Simulation summary

- clean (001) surface of C54-TiSi2, reaction MoOF4 → MoF4* + O* (with further changes of bonds), simulation cell cross-section 1.57 nm²: rev-vdW-DF2//r²SCAN+rVV10 (remark: r2SCAN+rVV10 missed its lab check on barriers; a higher saddle may lie on the way; a lower path may exist; its electronic state is in doubt; other bonds change too; the slab has a lower form) transition-state energy (relative to the separated reactants) -3.97 eV, largest barrier from a minimum on the path itself 0.12 eV
- the reaction SiHF2* → SiHF* + F* on Ru(0001): harmonic transition-state theory on r²SCAN+rVV10//rev-vdW-DF2 (remark: the same calculation in rev-vdW-DF2 missed its lab check on barriers; further bonds break past the saddle) log10 of the forward rate constant in s⁻¹ (200 °C) 1.0, log10 of the forward rate constant in s⁻¹ (300 °C) 3.1, log10 of the forward rate constant in s⁻¹ (400 °C) 4.6
- one N atom replacing one O atom in amorphous In-Ga oxide (In:Ga atomic ratio 1:2), where the removed O had bonds to Ga (1.85 and 2.21 Å) and In (2.12 and 2.19 Å): HSE06 (remark: a learned potential made the glass; not checked against measurements, and a related check on crystals missed; a single hole may be bound too weakly; one site in one model; a lower form of another sort isn't counted) transition level below conduction band (+1/0) 0.00 eV, transition level below conduction band (0/-1) 2.86 eV, transition level above valence band (+1/0) 2.88 eV, transition level above valence band (0/-1) 0.03 eV
- gas-phase reaction SbH2(OEt) → SbH2(OH) + C2H4: transition-state theory on CCSD(T)//PBE0-D3(BJ) (remark: not checked against measurements) log10 of the high-pressure rate constant in s⁻¹ (200 °C) -15.1, log10 of the high-pressure rate constant in s⁻¹ (300 °C) -10.0, log10 of the high-pressure rate constant in s⁻¹ (400 °C) -6.4
- Al [Fm-3m], P on Al's site at the intrinsic stacking fault on (111), relative to its site in the bulk: PBEsol on rescaled r²SCAN geometries (VASP) (remark: not checked against measurements) site energy (1.2 Å from the fault's middle, in hexagonal stacking) -0.086 eV, site energy (3.5 Å from the fault's middle, in cubic stacking) -0.025 eV
- Ta2N [P-3m1], randomly placed B atoms on N sites, 12.1 per 100 lattice sites, or 36% of the N sites: PBEsol shortest distance from B to the nearest B 3.09 Å, shortest distance from B to the nearest N 3.08 Å, shortest distance from B to the nearest Ta 2.18 Å, shortest distance from N to the nearest N 3.07 Å, shortest distance from N to the nearest Ta 2.15 Å, shortest distance from Ta to the nearest Ta 2.92 Å
- bare (0001) surface of α-Al2O3, ordered monolayer of the alcohol C12H26O (R-OH → RO* + H*, R = dodecyl, H* on a surface anion), packing density 2.56 molecules/nm², 1 per supercell: optB88-vdW on rev-vdW-DF2 geometries (remark: this kind of calculation missed its lab check; such changes were mostly too negative) change in work function on coating (the step in the vacuum level, with no band bending) 0.83 eV
- gas-phase dissociative electron attachment e⁻ + GeMe(NH2) → Ge(NH2)⁻ + CH3: r²SCAN-D4//ωB97X-D3(BJ) (remark: not checked against measurements) thermochemical threshold energy at 0 K 2.19 eV